Computed values

A Cl$_{\mathrm{O}}$-Si$_{\mathrm{Zr}}$ pair in baddeleyite (ZrO$_{2}$) (charge 0, spin 1/2, on the O site with 3 Zr at a mean 2.09 Å, about C1 symmetry, nucleus: O with 4 Zr at 2.12 to 2.31 Å, 2.12 Å from the atom with the most spin) was studied in HSE06 (remark: this charge is never the stable one), where its ¹⁷O Fermi contact term equals 1.26 MHz, its ¹⁷O dipolar hyperfine coupling T (A∥ = a$_{iso}$ + 2T) equals -6.47 MHz, its ¹⁷O C$_{Q}$ equals 0.28 MHz, its η equals 0.64, its Voronoi spin population of the atom equals 0.073 electrons and its atomic p spin population ρ$_{p}$ (PAW sphere) equals 0.015 electrons.
A C$_{\mathrm{Al}}$-Ga$_{\mathrm{Al}}$ pair in α-Al$_{2}$O$_{3}$ (charge 0, spin 1/2, about C1 symmetry, nucleus: O with 4 Al at 1.84 to 1.97 Å, 2.56 Å from the atom with the most spin) was studied in PBEsol on HSE06 geometries (remark: this charge is never the stable one), where its ¹⁷O Fermi contact term equals -7.29 MHz, its ¹⁷O dipolar hyperfine coupling T (A∥ = a$_{iso}$ + 2T) equals -2.99 MHz, its ¹⁷O C$_{Q}$ equals 2.37 MHz and its Voronoi spin population of the atom equals 0.021 electrons.
Within PBEsol on HSE06 geometries, a P$_{\mathrm{Si}}$-Y$_{\mathrm{Hf}}$ pair in hafnon (HfSiO$_{4}$) (charge -1, spin 1/2, about C1 symmetry, nucleus: O with 1 P at 1.68 Å and 2 Hf at 2.11 to 2.18 Å, 1.68 Å from the atom with the most spin) (remark: this charge is never the stable one) is found to have a ¹⁷O Fermi contact term of -126 MHz, a ¹⁷O dipolar hyperfine coupling T (A∥ = a$_{iso}$ + 2T) of -23.5 MHz, a ¹⁷O C$_{Q}$ of -3.99 MHz and a Voronoi spin population of the atom of 0.157 electrons.
Within PBEsol on HSE06 geometries, a Fe$_{\mathrm{Ga}}$-Ge$_{\mathrm{Ga}}$ pair in β-Ga$_{2}$O$_{3}$ (charge +1, spin 5/2, on the Ga site with 4 O at a mean 1.84 Å and the Ga site with 6 O at a mean 2.00 Å, about C1 symmetry, nucleus: O with 3 Ga at 1.85 to 2.09 Å and 1 Fe at 2.10 Å, 2.1 Å from the atom with the most spin) is found to have a ¹⁷O Fermi contact term of -10.0 MHz, a ¹⁷O dipolar hyperfine coupling T (A∥ = a$_{iso}$ + 2T) of -2.67 MHz, a ¹⁷O C$_{Q}$ of -2.71 MHz and a Voronoi spin population of the atom of 0.090 electrons.
Within HSE06, a Sc$_{\mathrm{Hf}}$-V$_{\mathrm{O}}$ pair in HfZrO$_{4}$ (space group Pc) (polar orthorhombic phase, Hf and Zr in alternate (001) planes, charge +2, spin 1/2, on the O site with 2 Hf and 1 Zr at a mean 2.11 Å, about C1 symmetry, nucleus: O with 1 Hf at 2.06 Å, 1 Sc at 2.10 Å and 1 Zr at 2.20 Å, 2.72 Å from the atom with the most spin) is found to have a ¹⁷O Fermi contact term of -4.20 MHz, a ¹⁷O dipolar hyperfine coupling T (A∥ = a$_{iso}$ + 2T) of -4.45 MHz, a Voronoi spin population of the atom of 0.023 electrons, a spin-up minus spin-down s occupation in the atom's PAW sphere of 0.001 electrons and an atomic p spin population ρ$_{p}$ (PAW sphere) of 0.022 electrons.
A Nb$_{\mathrm{Hf}}$-S$_{\mathrm{O}}$ pair in monoclinic HfO$_{2}$ (space group P2$_{1}$/c) (charge -1, spin 1, on the O site with 3 Hf at a mean 2.08 Å, about C1 symmetry, nucleus: O with 3 Hf at 2.12 to 2.23 Å and 1 Nb at 2.17 Å, 2.17 Å from the atom with the most spin) was studied in r²SCAN on HSE06 geometries (remark: in a test radical the isotropic part was over 25% off the all-electron value), where its ¹⁷O Fermi contact term equals -3.48 MHz and its ¹⁷O dipolar hyperfine coupling T (A∥ = a$_{iso}$ + 2T) equals -2.26 MHz.
The point defect Cu$_{\mathrm{Ge}}$ in rutile GeO$_{2}$ (charge +1, spin 2, about C2v symmetry, nucleus: O with 3 Ge at 1.87 to 1.90 Å, 4.34 Å from the atom with the most spin, mean of 2 alike) was studied in DD-PBE0 on HSE06 geometries, where its ¹⁷O Fermi contact term equals -1.64 MHz, its ¹⁷O dipolar hyperfine coupling T (A∥ = a$_{iso}$ + 2T) equals -0.84 MHz, its ¹⁷O C$_{Q}$ equals 8.14 MHz and its Voronoi spin population of the atom equals 0.017 electrons.
A Sc$_{\mathrm{Mg}}$-V$_{\mathrm{O}}$ pair in MgO (space group Fm$\bar{3}$m) (charge 0, spin 1/2, about C2v symmetry, nucleus: O with 6 Mg at 2.09 to 2.13 Å, 3.61 Å from the atom with the most spin, mean of 4 alike) was studied in PBEsol on HSE06 geometries, where its ¹⁷O Fermi contact term equals -14.2 MHz, its ¹⁷O dipolar hyperfine coupling T (A∥ = a$_{iso}$ + 2T) equals -1.32 MHz, its ¹⁷O C$_{Q}$ equals -0.09 MHz and its Voronoi spin population of the atom equals 0.011 electrons.
The point defect Zn$_{\mathrm{La}}$ in hexagonal La$_{2}$O$_{3}$ (space group P$\bar{3}$m1) (charge 0, spin 1/2, about Cs symmetry, nucleus: O with 1 Zn at 2.01 Å and 3 La at 2.43 to 2.53 Å, 3.11 Å from the atom with the most spin, mean of 2 alike) was studied in r²SCAN on HSE06 geometries (remark: a lower, rearranged state exists; in a test radical the isotropic part was over 25% off the all-electron value), where its ¹⁷O Fermi contact term equals -5.75 MHz and its ¹⁷O dipolar hyperfine coupling T (A∥ = a$_{iso}$ + 2T) equals -7.39 MHz.
Within DD-PBE0 on HSE06 geometries, the point defect Ag$_{\mathrm{In}}$ in bixbyite In$_{2}$O$_{3}$ (space group Ia$\bar{3}$) (charge -1, spin 1/2, on the In site with 6 O at a mean 2.19 Å, about C2 symmetry, nucleus: O with 1 Ag at 2.12 Å and 3 In at 2.15 to 2.20 Å, 2.12 Å from the atom with the most spin, mean of 2 alike) is found to have a ¹⁷O Fermi contact term of -60.5 MHz, a ¹⁷O dipolar hyperfine coupling T (A∥ = a$_{iso}$ + 2T) of -22.8 MHz and a Voronoi spin population of the atom of 0.135 electrons.
Within HSE06, a Ge$_{\mathrm{Y}}$-N$_{\mathrm{O}}$ pair in cubic Y$_{2}$O$_{3}$ (charge +1, spin 1/2, on the Y site with 6 O at a mean 2.28 Å, about C1 symmetry, nucleus: O with 4 Y at 2.22 to 2.36 Å, 3.16 Å from the atom with the most spin) is found to have a ¹⁷O Fermi contact term of -5.43 MHz, a ¹⁷O dipolar hyperfine coupling T (A∥ = a$_{iso}$ + 2T) of -3.09 MHz, a ¹⁷O C$_{Q}$ of 0.87 MHz, a η of 0.48, a Voronoi spin population of the atom of 0.018 electrons and a spin-up minus spin-down s occupation in the atom's PAW sphere of 0.001 electrons.